Computed values

1. single adatom of Ti at a step of type A (square microfacet) on Hf(0001): transition-state theory on RPBE with PBEsol's prefactor (remark: the same calculation in r2SCAN+rVV10 missed its lab check on barriers; the slab's magnetism may be an artefact) terrace hopping rate per path at 25 °C 3.7e+10 s⁻¹, terrace hopping rate per path at 100 °C 8.1e+10 s⁻¹
2. single adatom of Au at a step of type A (square microfacet) on Ti(0001): transition-state theory on PBEsol (remark: the same calculation in r2SCAN+rVV10 missed its lab check on barriers) terrace hopping rate per path at 25 °C 6.7e+09 s⁻¹, terrace hopping rate per path at 100 °C 2e+10 s⁻¹, terrace hopping rate per path at 250 °C 7e+10 s⁻¹
3. single adatom of Cr at a step of type A (square microfacet) on Ni(111): transition-state theory on RPBE (remark: the same calculation in r2SCAN+rVV10 missed its lab check on barriers; only a scale, as the barrier is under 3 kT) terrace hopping rate per path at 25 °C 3.7e+11 s⁻¹, terrace hopping rate per path at 100 °C 4.9e+11 s⁻¹, terrace hopping rate per path at 250 °C 6.8e+11 s⁻¹, terrace hopping rate per path at 400 °C 8.1e+11 s⁻¹
4. single cobalt adatom at a close-packed step of Ir(100): transition-state theory on RPBE with r2SCAN+rVV10's prefactor (remark: the same calculation in r2SCAN+rVV10 missed its lab check on barriers) terrace hopping rate per path at 25 °C 0.020 s⁻¹, terrace hopping rate per path at 100 °C 16 s⁻¹, terrace hopping rate per path at 250 °C 32000 s⁻¹, terrace hopping rate per path at 400 °C 2.2e+06 s⁻¹
5. single adatom of Mn at a step of type A (square microfacet) on Au(111): transition-state theory on RPBE with r2SCAN+rVV10's prefactor (remark: the same calculation in r2SCAN+rVV10 missed its lab check on barriers; only a scale, as the barrier is under 3 kT) terrace hopping rate per path at 250 °C 1.7e+11 s⁻¹, terrace hopping rate per path at 400 °C 2.8e+11 s⁻¹
6. single antimony adatom at a close-packed step of Cu(100): transition-state theory on PBEsol with r2SCAN+rVV10's prefactor (remark: the same calculation in r2SCAN+rVV10 missed its lab check on barriers) terrace hopping rate per path at 25 °C 5.6 s⁻¹, terrace hopping rate per path at 100 °C 1200 s⁻¹, terrace hopping rate per path at 250 °C 570000 s⁻¹, terrace hopping rate per path at 400 °C 1.7e+07 s⁻¹
7. isolated Pt(ads) at step B (triangular microfacet) of Zr(0001): transition-state theory on RPBE with PBEsol's prefactor (remark: the same calculation in r2SCAN+rVV10 missed its lab check on barriers; the program warned about an electronic state; the slab's magnetism may be an artefact) terrace hopping rate per path at 25 °C 8.2e+07 s⁻¹, terrace hopping rate per path at 100 °C 6.5e+08 s⁻¹, terrace hopping rate per path at 250 °C 6.8e+09 s⁻¹, terrace hopping rate per path at 400 °C 2.5e+10 s⁻¹
8. a single Ti adatom at an A step (with a square microfacet) of Pd(111): transition-state theory on PBEsol (remark: the same calculation in r2SCAN+rVV10 missed its lab check on barriers; the adatom is metastable, as it's lower once it enters or rearranges the surface) terrace hopping rate per path at 25 °C 3.2e+10 s⁻¹, terrace hopping rate per path at 100 °C 8.5e+10 s⁻¹
9. single rhodium adatom at a close-packed step of Nb(110): transition-state theory on r2SCAN+rVV10 with PBEsol's prefactor (remark: this method missed its lab check on barriers; the program warned about an electronic state; the slab's magnetism may be an artefact) terrace hopping rate per path at 25 °C 20000 s⁻¹, terrace hopping rate per path at 100 °C 780000 s⁻¹, terrace hopping rate per path at 250 °C 5e+07 s⁻¹, terrace hopping rate per path at 400 °C 5e+08 s⁻¹